{"compound": "NbNiPd", "space_group": "I4mm, #107", "method": "r2SCAN+rVV10", "density of electronic states g(E) within roughly 0.2 eV on either side of the Fermi level [states/eV per atom]": 0.576, "average band velocity magnitude at E_F [10⁵ m/s]": 3.625}
{"compound": "MgLaRhSi₂", "space_group": "I4̄m2, #119", "method": "HSE", "theoretical energy gap [eV]": 0.0}
{"compound": "In₃SbSeS", "space_group": "Cmcm, #63", "method": "HSE", "density of electronic states g(E) within roughly 0.4 eV on either side of the Fermi level [states/eV per atom]": 0.269}
{"compound": "tetragonal SnTiO3", "space_group": "P4mm", "method": "GGA-PBEsol", "cell volume per atom [Å3/atom]": 13}
{"compound": "Ca2NH", "space_group": "P-3m1", "method": "vdW-DF2", "ΔE_f [eV atom⁻¹]": -1.1}
{"compound": "MgCd₂HgSe₄", "space_group": "I4̄2m, #121", "system": "(001) plane strained biaxially by -1.2%", "method": "LDA", "strain energy per atom [meV/atom]": 1.100, "mean in-plane stress (negative in compression) [GPa]": -0.544}
{"compound": "ScInCdSe₃", "space_group": "Cmcm, #63", "method": "HSE", "remark": "doubtful: this method may have relaxed the cell to another structure than the given one", "cell volume per atom [Å3/atom]": 27}
{"compound": "Cu8Ga", "space_group": "I4/mmm", "method": "r²SCAN", "lowest zone-centre optic mode frequency (negative when imaginary) [1/cm]": 138.0}